antiperovskite La₃AlC | revPBE+D3(BJ) | near-Fermi-level density of states (DOS, window half-width ≈ 0.4 eV) 0.706 states/eV per atom
MnTi₂O₄ in Fd3̄m | PBEsol | near-Fermi-level density of states (DOS, window half-width ≈ 0.4 eV) 0.518 states/eV per atom | degree of spin polarisation around EF -33.94 % | largest local magnetic moment (spin contribution) 4.076 μB
In₃GaAl₂As₂Sb₄ in C2 | PBEsol | near-Fermi-level density of states (DOS, window half-width ≈ 0.4 eV) 0.382 states/eV per atom
Zr5CuPb3 in P63/mcm | PBEsol | near-Fermi-level density of states (DOS, window half-width ≈ 0.4 eV) 0.787 states/eV per atom
SnSi₂Ge₃ in P3m1, neutral V(Ge) defect (next to 4 Si), 24-atom cell | PBE | near-Fermi-level density of states (DOS, window half-width ≈ 0.4 eV) 0.234 states/eV per atom
HfZrCN in R3m | PBEsol | near-Fermi-level density of states (DOS, window half-width ≈ 0.4 eV) 0.236 states/eV per atom
TaWS₂Se₂ in P3m1, neutral V(Se) defect (next to 3 Ta), 24-atom cell | rVV10 | near-Fermi-level density of states (DOS, window half-width ≈ 0.4 eV) 0.222 states/eV per atom
GeSi₃C₃Sn in P3m1, N(C) defect (next to 4 Si), 8.33% N | PBE | near-Fermi-level density of states (DOS, window half-width ≈ 0.4 eV) 0.161 states/eV per atom
Ti₂SSe₃ in P3m1, neutral V(S) defect, 24-atom cell | PBE+D3(BJ) (remark: doubtful) | near-Fermi-level density of states (DOS, window half-width ≈ 0.4 eV) 0.477 states/eV per atom
WSiGe in Pmmn | PBEsol | near-Fermi-level density of states (DOS, window half-width ≈ 0.4 eV) 0.203 states/eV per atom
RbAsO₃ in Pm3̄m | PBEsol | near-Fermi-level density of states (DOS, window half-width ≈ 0.4 eV) 0.308 states/eV per atom | G_VRH 115.3 GPa | Hill Young's modulus EH 261.7 GPa | elastic constant C11 245.8 GPa | elastic constant C12 55.95 GPa | elastic constant C44 131.4 GPa
Th₂AsPTe₂ in P4̄m2 | LDA | near-Fermi-level density of states (DOS, window half-width ≈ 0.4 eV) 0.281 states/eV per atom
Pt₄SiGe₃ in Pm | PBEsol | near-Fermi-level density of states (DOS, window half-width ≈ 0.4 eV) 0.264 states/eV per atom
Nb2VCN2 in I4/mmm | r2SCAN+rVV10 | near-Fermi-level density of states (DOS, window half-width ≈ 0.4 eV) 0.506 states/eV per atom
Ta₄Nb₂N₃ in C2/m | r2SCAN+rVV10 | near-Fermi-level density of states (DOS, window half-width ≈ 0.4 eV) 0.367 states/eV per atom
alpha-Zr in P6₃/mmc | LDA | near-Fermi-level density of states (DOS, window half-width ≈ 0.4 eV) 1.103 states/eV per atom
SrLi in Pm3̄m | PBE | near-Fermi-level density of states (DOS, window half-width ≈ 0.4 eV) 0.856 states/eV per atom | polarization-averaged intraband plasma energy 4.944 eV | (ρλ)_avg over directions 12.38 10⁻¹⁶ Ω m²
Ni2CuSn in Amm2 | PBEsol | near-Fermi-level density of states (DOS, window half-width ≈ 0.4 eV) 0.614 states/eV per atom
MgY₂Ge₂ in P4/mbm | AM05+SOC | near-Fermi-level density of states (DOS, window half-width ≈ 0.4 eV) 0.319 states/eV per atom
AuCuAl₄ in I422, neutral Cu(Au) defect, 24-atom cell | PBE | near-Fermi-level density of states (DOS, window half-width ≈ 0.4 eV) 0.335 states/eV per atom
Ta₂VC₃ in I4/mmm, neutral v(C) defect (next to 5 Ta and 1 V), 30-atom cell | rev-vdW-DF2 | near-Fermi-level density of states (DOS, window half-width ≈ 0.4 eV) 0.458 states/eV per atom
CuAl₇ in P2/m, neutral Cᵢ defect, 32-atom cell | PBEsol | near-Fermi-level density of states (DOS, window half-width ≈ 0.4 eV) 0.387 states/eV per atom
Hf₄CN₃ in Pm3̄m, neutral V(C) defect, 32-atom cell | PBEsol | near-Fermi-level density of states (DOS, window half-width ≈ 0.4 eV) 0.314 states/eV per atom
CuAl₅ in P3̄m1, neutral V(Cu) defect, 48-atom cell | PBEsol | near-Fermi-level density of states (DOS, window half-width ≈ 0.4 eV) 0.374 states/eV per atom